Simulation summary

compound & space group & system & theory & result \\
\hline
Al$_{5}$Co$_{3}$GeMn$_{3}$ & Cmm2, #35 & - & DFT-r2SCAN & net moment 0.63 μB/atom \\
MnIrCoGe & F-43m & - & DFT-PBEsol & elastic Debye temperature 354.1 K \\
NiAu5Ag2 & I4/mmm & - & DFT (LDA) & energy of formation 0.00 eV/atom \\
HfN$_{4}$VZr$_{2}$ & C2, #5 & spins alternating (110) planes & DFT-HSE06 & density of states within about 0.4 eV of the Fermi level 0.214 states/eV per atom; largest spin moment on one atom 2.157 μB; energy relative to the ferromagnetic start -32.63 meV per V atom \\
HfTi2PdNi3P4 & Pm & -1% biaxial strain in the (001) plane & DFT-PBEsol & density of states within about 0.4 eV of the Fermi level 0.369 states/eV per atom; energy relative to the unstrained cell 2.682 meV/atom; mean in-plane stress, positive in tension -3.177 GPa \\
Ba2CaAu & Pmmn & -0.8% biaxial strain in the (100) plane & DFT (LDA) & density of states within about 0.2 eV of the Fermi level 1.157 states/eV per atom \\
Fe$_{3}$Ni$_{7}$ & C2/m, #12 & +4.5% biaxial strain in the (001) plane & DFT-PBEsol & volume 11.2 Å³/atom \\
La5As4Bi & I4/mmm & - & SevenNet-0 (machine-learned potential) & elastic constant C44 16.63 GPa; Poisson's ratio (Hill average) 0.313; longitudinal speed of sound in a polycrystal 3.805 km/s; transverse speed of sound in a polycrystal 1.987 km/s; elastic Debye temperature 210.4 K \\